| Compound | Method | Energy relative to the β-Sn phase [meV per atom] |
|---|---|---|
| fcc Sn | GFN1-xTB (tight binding) | -576.1 |